Computed values

formula & space group & system & functional & remark & result \\
\hline
diamond cubic elemental silicon & Fd-3m & Zn at a substitutional site, net magnetization 1 μB (q = -1), 0 μB (q = -2) & HSE06 + one-dimensional multiphonon theory & the carrier changes its orbital on the way; this level is far from its measurements; from an extrapolated curve; other routes probably dominate; such values missed their lab check badly, and real capture can be far faster & hole trapping cross-section at room temperature, direct multiphonon mechanism, trap charge -2 before capture 2.2e-18 cm²; hole trapping cross-section at 150 K, direct multiphonon mechanism, trap charge -2 before capture 1.7e-19 cm²; hole trapping cross-section at 450 K, direct multiphonon mechanism, trap charge -2 before capture 1.7e-17 cm²; hole capture coefficient C$_p$ at room temperature by direct multiphonon capture, initial charge state -2 3.5e-11 cm³/s; activation energy of the hole capture cross section near 300 K for charge state -2 0.12 eV \\
4H-carborundum & - & Ga–vacancy defect pair (Ga$_{Si}$–v$_{C}$), Si on h and C on k, m = 1 μB at charge 0, m = 0 μB at charge -1, q = 0 in a metastable configuration & HSE06 + one-dimensional multiphonon theory & such values missed their lab check badly, and real capture can be far faster & electron-capture cross section of the 0 charge state at room temperature, direct multiphonon process 3.7e-16 cm²; electron-capture cross section of the 0 charge state at 150 K, direct multiphonon process 5e-16 cm²; electron-capture cross section of the 0 charge state at 450 K, direct multiphonon process 3e-16 cm²; C$_n$ (300 K, direct multiphonon capture, defect charge q = 0 before capture) 7.3e-09 cm³/s; apparent activation energy for thermally activated electron capture, from σ$_n$(T) near 300 K, capture at charge 0 -0.01 eV \\
monoclinic hafnium dioxide & - & interstitial Ta atom, net magnetization 1 μB (q = -2), 0 μB (q = -3) & DD-r2SCAN + one-dimensional multiphonon theory with HSE06 coupling & one charge is never the lowest (negative U); the carrier changes its orbital on the way; such values missed their lab check badly, and real capture can be far faster & electron-capture cross section of the -2 charge state at room temperature, direct multiphonon process 9.1e-21 cm² \\
wurtzite zinc(II) oxide & - & N on the O site, net magnetization 1 μB (q = 0), 0 μB (q = -1) & r2SCAN + one-dimensional multiphonon theory with HSE06 coupling & this level is far from its measurements; such values missed their lab check badly, and real capture can be far faster & electron-capture cross section of the 0 charge state at room temperature, direct multiphonon process 2.9e-17 cm² \\
hexagonal gallium(III) nitride & - & B–vacancy defect pair (B$_{Ga}$–v$_{Ga}$), net magnetization 2 μB (q = -1), 1 μB (q = -2) & DD-r2SCAN + one-dimensional multiphonon theory with HSE06 coupling & from an extrapolated curve; other routes probably dominate; such values missed their lab check badly, and real capture can be far faster & hole trapping cross-section at room temperature, direct multiphonon mechanism, trap charge -2 before capture 3.8e-22 cm² \\
β-trisilicon tetranitride & - & interstitial Ir atom, net magnetization 0 μB (q = +3), 1 μB (q = +2) & HISS + one-dimensional multiphonon theory with HSE06 coupling & the carrier changes its orbital on the way; the repulsion is overstated; such values missed their lab check badly, and real capture can be far faster & hole trapping cross-section at room temperature, direct multiphonon mechanism, trap charge +2 before capture 1.1e-23 cm² \\
InGaZnO4 & P2/m & Tc on Ga's site, with its cations ordered, net spin 3 μB at charge +1 and 4 μB at charge 0 & HISS + one-dimensional multiphonon theory with HSE06 coupling & other routes probably dominate; such values missed their lab check badly, and real capture can be far faster & electron-capture cross section of the +1 charge state at room temperature, direct multiphonon process 4.9e-14 cm²; hole trapping cross-section at room temperature, direct multiphonon mechanism, trap charge 0 before capture 1.5e-23 cm² \\
beta-gallia & C2/m & C on the O site, oxygen site having 3 gallium neighbours, mean distance 1.91 Å, excess of spin-up over spin-down worth 0 μB at charge +2 and 1 μB at charge +1, charge +1 relaxed to a metastable form & HISS + one-dimensional multiphonon theory with HSE06 coupling & one charge is never the lowest (negative U); such values missed their lab check badly, and real capture can be far faster & electron-capture cross section of the +2 charge state at room temperature, direct multiphonon process 1.4e-14 cm² \\
alpha-quartz silicon dioxide & P3$_2$21 & F–H defect pair (F$_{i}$–H$_{i}$), net magnetization 1 μB (q = -1), 0 μB (q = -2) & HISS + one-dimensional multiphonon theory with HSE06 coupling & one charge is never the lowest (negative U); the pair isn't bound at some charges; the repulsion is overstated; such values missed their lab check badly, and real capture can be far faster & electron-capture cross section of the -1 charge state at room temperature, direct multiphonon process 5.7e-18 cm² \\
alpha-aluminium oxide & - & interstitial Ru atom, net magnetization 1 μB (q = -1), 0 μB (q = -2) & DD-r2SCAN + one-dimensional multiphonon theory with HSE06 coupling & one charge is never the lowest (negative U); such values missed their lab check badly, and real capture can be far faster & electron-capture cross section of the -1 charge state at room temperature, direct multiphonon process 6.6e-17 cm² \\